First-principles data

Formula  Case  Theory  IP [eV]
Ga2Mg2S5  two-dimensional (2D) nanosheet, parallel-stacked bilayer, S on top of Ga  HISS  6.48